crystal, space group, case, theory, remark, electron effective mass m* [m₀]
monoclinic Be2Br3Cl, Cm, -, r2SCAN+D3(BJ), -, 0.56
monoclinic Sc3Al2InN6, C2/m, -, mBJ, doubtful, 0.56
ZrSSe, -, sheet, DFT (PBEsol), -, 0.34
monoclinic YAl3P2N2, Cm, -, DFT (PBE), -, 0.35
CdI2-type hafnium disulfide, -, "sheet, 2-layer-thick film", r2SCAN+D3(BJ), -, 0.46
monoclinic Cd2Al3GaS8, C2, -, mBJ, -, 0.32
orthorhombic Pb3S2Se, Immm, -, DFT (PBEsol), doubtful: the gap is so narrow that the bands may be inverted, 0.11
trigonal Y3Lu2AlO9, P31m, -, DFT (PBEsol), doubtful, 0.46
monoclinic In3P2As, Cm, -, DFT (PBEsol), doubtful: the gap is so narrow that the bands may be inverted, 0.03
orthorhombic Sb2S2BrI, Pmn21, -, PBE+D3(BJ), -, 0.39
monoclinic In2GaAsP2, Cc, -, AM05, -, 0.05
tetragonal Cs4Sn3PbI12, I4/m, -, DFT (PBE), -, 0.15